DFT results

- Sn$_{3}$PtBa in I4mm: LDA (VWN) DOS within ~0.2 eV of E$_{F}$ 0.357 states/eV per atom
- Zn$_{2}$MgSrF$_{8}$ in Cmmm, +1.6% isotropic strain within the (001) plane: HSE06 calculated band gap E$_{g}$ 7.24 eV